First-principles data

We ran PET-OMat-S (machine-learned potential) on AlB2-type HfB$_2$ (uniaxial strain ε = +3% along [0001]) and found that its ΔE vs. the undeformed cell is 10.04 meV atom⁻¹ and its tension-positive uniaxial stress is 10.72 GPa.
We ran rigid-ion Morse (force field) on SnSi$_3$O$_8$ in C2 (+3% equibiaxial strain in (001)) and found that its ΔE vs. the undeformed cell is 2.415 meV atom⁻¹ and its average in-plane stress (tensile positive) is 0.759 GPa.
When In2PAs in F-43m (-2.4% biaxial strain in the (001) plane, other dimensions held) is calculated with PET-OMat-S+D3(BJ) (machine-learned potential), the ΔE vs. the undeformed cell is 13.35 meV atom⁻¹ and the average in-plane stress (tensile positive) is -3.455 GPa.
We ran MACE-MPA-0 (machine-learned potential) on Zr$_3$Si$_3$N$_8$ in R3 (-3% equibiaxial strain in (0001)) and found that its ΔE vs. the undeformed cell is 18.38 meV atom⁻¹ and its average in-plane stress (tensile positive) is -8.639 GPa.